Calculated properties

alpha-Al$_2$O$_3$ in R-3c, (La$_\text{Al}$–La$_\text{Al}$) defect complex, q = -1, S = 1/2, approximately C1 symmetry by r²SCAN on HSE06 geometries => total aluminum spin population 0.08 electrons, total lanthanum spin population 0.58 electrons, total oxygen spin population 0.34 electrons
wurtzite AlN in P63mc, Hf on Al's site next to Zr on Al's site, charge -1, spin 1/2, about Cs symmetry by DD-PBE0 on HSE06 geometries => total aluminum spin population 0.22 electrons, total hafnium spin population 0.20 electrons, total nitrogen spin population 0.28 electrons, total zirconium spin population 0.30 electrons